amorphous HfO2 with 6.7 OH per nm², one impact of a neutral 25 eV Ar atom, normal incidence, impact parameters 1.81 Å to H (0.8 Å deep) and 1.95 Å to O (1.2 Å deep), slab at 0 K, depth measured from the topmost host atom, positive inward by r²SCAN molecular dynamics (remark: one trajectory, not a mean; a learned potential made the glass) → distance from the projectile to its nearest atom (at 37.6 fs) 2.04 Å, distance from the projectile to its nearest atom (at 45.9 fs) 1.82 Å, distance from the projectile to its nearest atom (at 53.4 fs) 1.87 Å, distance from the projectile to its nearest atom (at 77.4 fs) 2.39 Å, distance from the projectile to its nearest atom (at 113.4 fs) 2.47 Å, distance from the projectile to its nearest atom (at 140.4 fs) 2.07 Å
Si(100)-2×1 fully covered by Cl-Si-Si-Cl dimers, one impact of a neutral 75 eV Ar atom, impact along the surface normal, aimed at 0.1 Å from the centre of the broadest gap between the top-lying atoms, b = 1.90 Å relative to Si 1.2 Å below the top and b = 0.15 Å relative to Si 2.5 Å below the top, slab at 0 K, depths from the host's highest atom, sign negative above it by r²SCAN molecular dynamics (remark: one trajectory, not a mean) → distance from the projectile to its nearest atom (at 523.4 fs) 2.89 Å